Calculated properties

| Crystal | Space group | lab value | Theory | Remark | Formation energy [eV atom⁻¹] |
|---|---|---|---|---|---|
| tetragonal ScHfRuIn | P4mm | - | DFT (r2SCAN) | - | -0.60 |
| tetragonal Zn2VSe4 | I-4 | - | MACE-MPA-0 (machine-learned potential) | - | -0.56 |
| rhombohedral AuCd5Ga4 | R-3m | - | PET-MAD-S 1.6 (machine-learned potential) | - | 0.07 |
| tetragonal Ni2Mo2Si3Ge | P4mm | - | vdW-DF-cx | doubtful: it includes the strain energy of another functional's geometry | -0.16 |
| hexagonal ZnPd2In | P63/mmc | - | PET-OMat-S (machine-learned potential) | - | -0.37 |
| rhombohedral TiNb2Pt4Al | R-3m | - | DFT (r2SCAN) | - | -0.71 |
| cubic SrCd5 | F-43m | - | DFT (LDA) | - | -0.16 |
| Ta8GaP3 | P422 | - | SCAN | doubtful: it includes the strain energy of another functional's geometry | -0.56 |
| tetragonal Sr2Ag3GaSn4 | P-4m2 | - | DFT (r2SCAN) | - | -0.38 |
| hexagonal YNi3Si2 | P6/mmm | - | PET-OMat-S (machine-learned potential) | - | -0.73 |
| orthorhombic Cd3HgS2Te2 | Pmm2 | - | DFT-PBEsol | - | -0.38 |
| trigonal InSb4S7 | P-3m1 | - | hybrid DFT (HSE06) | doubtful: it includes the strain energy of another functional's geometry | -0.17 |
| tetragonal NiAlSn | I4mm | - | hybrid DFT (HSE06) | doubtful: it includes the strain energy of another functional's geometry | -0.12 |
| cubic LaZn3O4 | Pm-3n | - | DFT (r2SCAN) | - | -1.84 |
| trigonal TaMo2Si2C5 | P3m1 | - | DFT (r2SCAN) | - | 0.08 |
| orthorhombic Rh2SiAs | Pmc21 | - | r2SCAN+SOC | doubtful: it includes the strain energy of another functional's geometry | -0.70 |
| α-KrF2 | - | KrF2 (solid): formation enthalpy = 15.5 kJ/mol (298 K) | HSE06+D3(BJ) | doubtful: it includes the strain energy of another functional's geometry | 0.02 |
| monoclinic MgCo2AsP | Cm | - | PET-OMat-S (machine-learned potential) | - | -0.43 |
| trigonal CsKCd2As2 | P3m1 | - | DFT (r2SCAN) | - | -0.45 |
| tetragonal UZn2Ge2 | I4/mmm | - | hybrid DFT (HSE06) | doubtful: it includes the strain energy of another functional's geometry | -0.31 |
| tetragonal Pb2CdSTe2 | I4/mmm | - | DFT-PBEsol | - | -0.33 |
| Ba2ZrSnO6 | P4/mmm | - | DFT (LDA) | doubtful: it includes the strain energy of another functional's geometry | -3.14 |
| rhombohedral Al3SbO7 | R3m | - | MACE-MPA-0 (machine-learned potential) | - | -2.47 |
| hexagonal V4PbC2As | P-6m2 | - | r2SCAN-L | - | -0.40 |